Computed values

Calculations on neutral V_In in CuAu-ordered InGaSb₂ (indium-rich environment) with r2SCAN+rVV10 yield a formation energy before relaxation of 3.09 eV.
Calculations on neutral V_Ag in AgMg₂InS₄ (#121) (silver-rich environment) with r2SCAN yield a formation energy before relaxation of 1.93 eV.
Calculations on neutral V_O in Ba₂CaMoO₆ (#225) (oxygen-rich environment) with r2SCAN yield a formation energy before relaxation of 6.24 eV.
Calculations on neutral V_Mg in MgZn₃O₄ (#31) (magnesium-rich environment) with r2SCAN yield a formation energy before relaxation of 9.26 eV and a net moment change of 2 μB.
With r2SCAN, we obtain for a neutral Ni vacancy in pyrite-type NiS2 (Pa-3) (Ni-rich) a formation energy before relaxation of 2.27 eV.
Calculations on neutral V_Ru in Ba₄La₂RuSbO₁₂ (#12) (ruthenium-rich environment) with r2SCAN yield a formation energy before relaxation of 12.07 eV and a net moment change of 2 μB.
With r2SCAN+rVV10, we obtain for neutral V_Te in Ca₄AsNTe (#63) (tellurium-rich environment) a formation energy before relaxation of 4.68 eV and a net moment change of 0.0 μB.
With r2SCAN, we obtain for neutral V_Ag in Na₄Ag₂BiP (#38) (silver-rich environment) a formation energy before relaxation of 1.21 eV and a net moment change of 1 μB.
With r2SCAN, we obtain for neutral V_O in Cu₂MgO₄ (#88) (oxygen-rich environment) a formation energy before relaxation of 2.60 eV and a net moment change of 0.0 μB.
With r2SCAN, we obtain for neutral V_Ag in Ag₂HgGeS₄ (#121) (silver-rich environment) a formation energy before relaxation of 1.12 eV.
Calculations on neutral V_O in delafossite CuGaO₂ (#166) (oxygen-rich environment) with r2SCAN yield a formation energy before relaxation of 5.33 eV and a net moment change of 0.0 μB.
With r2SCAN, we obtain for a neutral F vacancy in Sr2SnS3F2 (Pnma) (F-rich) a formation energy before relaxation of 6.68 eV.
Calculations on neutral V_C in C₄H₈N₂O₃ (#14) (Wyckoff position 4e at (0.26, 0.66, 0.47), C-rich limit) with r2SCAN+rVV10 yield a formation energy before relaxation of 8.70 eV and a net moment change of 0.0 μB.
Calculations on a neutral Ga vacancy in InGa3As4 (P-43m) (Ga-rich) with r2SCAN+rVV10 yield a formation energy before relaxation of 3.92 eV and a net moment change of 1.1 μB.
With r2SCAN+rVV10, we obtain for neutral V_Se in wurtzite CdSe (#186) (selenium-rich environment) a formation energy before relaxation of 3.75 eV and a net moment change of 0.0 μB.
With r2SCAN, we obtain for neutral V_Be in orthorhombic BeSiN₂ (#33) (beryllium-rich environment) a formation energy before relaxation of 8.01 eV and a net moment change of 2 μB.
With r2SCAN, we obtain for neutral V_Si in anticotunnite Mg₂Si (silicon-rich environment) a formation energy before relaxation of 1.52 eV.
Calculations on neutral V_Sc in Sc₂GaN (#166) (scandium-rich environment) with r2SCAN yield a formation energy before relaxation of 4.61 eV and a net moment change of 0.0 μB.
Calculations on neutral Vac_O in brannerite-type ZnV₂O₆ (#12) (under O-rich conditions, 4i site with fractional coordinates 0.35, 0, 0.89) with r2SCAN yield a formation energy before relaxation of 4.96 eV and a net moment change of 2 μB.
With r2SCAN, we obtain for neutral Vac_O in α-Cu₃V₂O₈ (under O-rich conditions, 2i site with fractional coordinates 0.31, 0.64, 0.17) a formation energy before relaxation of 4.28 eV.
Calculations on neutral V_Sb in SrAg₄Sb₂ (#166) (antimony-rich environment) with r2SCAN (remark: ends as Ag on Sb's site beside a vacancy of Ag) yield a formation energy before relaxation of 2.07 eV and a net moment change of 0.0 μB.
Calculations on neutral V_S in Zn₈Se₇S (#216) (sulfur-rich environment) with r2SCAN yield a formation energy before relaxation of 4.61 eV and a net moment change of 0.0 μB.
With r2SCAN, we obtain for neutral V_Ge in hexagonal FeGe (lattice site 1a (0 0 0), μ_Ge at the Ge-rich limit) a formation energy before relaxation of 1.61 eV and a net moment change of 0.6 μB.
Calculations on a neutral N vacancy in rock-salt TiN (Fm-3m) (N-rich) with r2SCAN yield a formation energy before relaxation of 3.25 eV and a net moment change of 0.0 μB.